Computed values

1. Li2Na2K4Te3Se (Fmm2): PBEsol formation energy per atom -1.03 eV per atom
2. LaBa3 (P-6m2), using the Ba3Sr cell parameters: HSE06 (remark: doubtful) Fermi-surface average of vF 1.462 10⁵ m/s
3. Al3Ga5Sb4As4 (Amm2), ε_[100] = -1.5%, uniaxial: PBEsol (remark: without LO-TO splitting) top zone-centre optical mode 346 cm⁻¹
4. Ga2Sc4Ca4O13 (I-42m): r²SCAN ρ 2.889 g/cm3, mean nearest-neighbor separation 1.980 Å, lattice parameter a 9.175 Å, c-axis length 9.389 Å, average nearest-neighbor distance around Sc (CN = 4) 1.974 Å, average nearest-neighbor distance around Ga (CN = 4) 1.845 Å
5. NbTiGeC (P6_3mc): PET-MAD-S 1.6 (machine-learned potential) lowest optical-branch frequency at the BZ center (negative for an imaginary mode) 93.01 cm⁻¹
6. ordered Hg0.2Cd0.8Se (I-4): r²SCAN lowest optical-branch frequency at the BZ center (negative for an imaginary mode) 33.74 cm⁻¹
7. ordered Rb1.5Na1.5As (R-3m): r²SCAN highest Γ-point phonon frequency of the simulation cell 278.9 cm⁻¹
8. CaSrOTe (P6_3mc): vdW-DF2 Debye temperature ΘD from the average sound velocity 230.4 K
9. Ga3AlIn2P6 (P1): r2SCAN+D3(BJ) (remark: doubtful: it includes the strain energy of another functional's geometry) formation energy per atom -0.49 eV per atom
10. Al4In2P3As3 (P3m1): r²SCAN lowest optical-branch frequency at the BZ center (negative for an imaginary mode) 37.22 cm⁻¹
11. CoTa2 (I4/mcm), (110) biaxial strain, ε∥ = +2%, ε⊥ = 0: EAM (force field) strain energy per atom 13.53 meV/atom, avg. in-plane stress (+ = tension) 6.724 GPa
12. AuLaSe2 (C2/m), biaxial ε∥ = -2%, (001) plane: r²SCAN lattice parameter a 7.540 Å, cell length b 4.747 Å, c-axis length 7.050 Å, ρ 6.849 g/cm3, mean nearest-neighbor separation 2.567 Å, shortest Se nearest-neighbour distance 2.418 Å
13. CuLaSb (I4_1md), using the LaPtSb cell parameters: MS-PBEl computed VBM–CBM gap 0.00 eV
14. CaSr2I6 (P-62m): r2SCAN+D3(BJ)-ATM static dielectric constant 14.0
15. InAlCu4Sc6 (I4/mmm): PBEsol Voigt–Reuss–Hill shear modulus 43.67 GPa, Young's modulus (Voigt–Reuss–Hill average) 112.9 GPa, highest Γ-point phonon frequency of the simulation cell 273.4 cm⁻¹, Sc3Cu2Al–Sc3Cu2In mixing energy (P4/mmm endmembers as reference) 5.690 meV/atom, Poisson's ratio (Voigt–Reuss–Hill average) 0.292, polycrystalline P-wave velocity 5.363 km s⁻¹
16. Al2GaB6 (R-3m): WC D(E) averaged from about 0.4 eV below to about 0.4 eV above EF 0.131 states/eV per atom